DFT results

Formula  Space group  System  Theory  Sn isomer shift δ (vs. CaSnO$_{3}$ or SnO$_{2}$) [mm/s]  Sn quadrupole splitting [mm/s]  Electric field gradient V$_{zz}$ at Sn [×10²¹ V/m²]  Quadrupole asymmetry parameter for tin
ScSnO$_{2}$F  #99  119Sn Mössbauer spectroscopy  DFT-r2SCAN  3.39  1.11  -13.4  0.00